At the vdW-DF2 level, H2O2 adsorbed on bare Ti(0001) (coverage 0.84 per nm², reacted: split into 2 × OH (on Ti), 1 O-O bond opened) shows a shortest bond from adsorbate O to surface Ti of 2.13 Å.